DFT results

Ru(0001)-p(2×2)-O (θ = 1/4, hcp sites), surface Ru atom (bonded to O and 9 Ru, and to C of the adsorbate; 1.1 Å below the adsorbate-free surface's top heavy atom; one of 2 alike) beside intact adsorbed CH3, adsorption density 0.99 nm⁻² by RPBE ΔSCF on r2SCAN+rVV10 geometries => Fermi-referenced Ru 3d5/2 XPS binding energy calibrated to a single measured peak 280.13 eV, XPS chemical shift of Ru 3d5/2 from the substrate component 0.13 eV
bare RuAl(110), surface Ru atom (bonded to 6 Al and 4 Ru, and to S of the adsorbate; 0.1 Å above the adsorbate-free surface's top heavy atom) beside reacted MeSH (split into CH3S (on Ru) and H (on Ru)), coverage 1.00 per nm² by RPBE ΔSCF on r2SCAN+rVV10 geometries (remark: its lab check passed, but had no case like this; its calibration, in a metal, may not carry over; other products may be lower) => Fermi-referenced Ru 3d5/2 XPS binding energy calibrated to a single measured peak 279.01 eV